Compound & Case & Theory & Remark & Ground-state QTAIM charge of W [e] & Bader charge on W in the core-hole state, including the charge of the hole [e] & Range of initial-state W 4f7/2 core-level shifts among like atoms (max − min) [eV] \\
\hline
pristine tungsten (110) substrate & surface W atom (bonded to 10 W, and to Cl of the adsorbate; level with the adsorbate-free surface's top heavy atom; one of 7 alike) beside reacted WCl5 (split into Cl3W (on W) and 2 × Cl (on W)), coverage 0.88 per nm² & r²SCAN on r²SCAN+rVV10 geometries & other products may be lower & 0.12 & -0.44 & 0.17 \\